Al2AsP [R3m, rhombohedral], -1.2% equibiaxial strain in (0001)
functional: DFT-r2SCAN
E_strain: 3.754 meV per atom
⟨σ∥⟩ (tension positive): -2.323 GPa

MgZnTe2 [P-4m2]
functional: DFT-r2SCAN
cell volume per atom: 31.1 Å^3/atom

Mg2ZrSnO6 [Fm-3m]
functional: DFT (LDA)
calculated Eg: 0.99 eV

WMoO6 [P4mm], -1% biaxial strain in the (001) plane
functional: DFT-PBEsol
cell volume per atom: 13.8 Å^3/atom

Pb2SnSe3 [Immm]
functional: DFT-PBE
remark: without LO-TO splitting
highest phonon wavenumber at q = 0 (without LO–TO splitting): 127 1/cm

wurtzite BeO [P63mc, hexagonal], +2.4% biaxial (10-10) strain at constant perpendicular cell length
functional: revPBE+D3(BJ)
calculated Eg: 7.08 eV
lab value: unstrained BeO (wurtzite, P63mc): band gap = 10.59 eV

GaSe, sheet
functional: DFT-PBE
EA: 4.00 eV

Se4SiSn [C2, monoclinic]
functional: DFT (LDA)
directionally averaged hole effective mass (harmonic mean): 0.881 m_0

m-HfO2, -2.25% equibiaxial strain in (001)
functional: DFT-r2SCAN
⟨σ∥⟩ (tension positive): -10.41 GPa

Au2GePbSe4 [I-4, tetragonal]
functional: RPBE
formation enthalpy: -0.10 eV per atom

BiSbSr4 [Cmmm, orthorhombic]
functional: MACE-MPA-0 (machine-learned potential)
formation enthalpy: -0.80 eV per atom

Zr4RuPt3Si4 [Pm]
functional: DFT-PBE
formation enthalpy: -1.11 eV per atom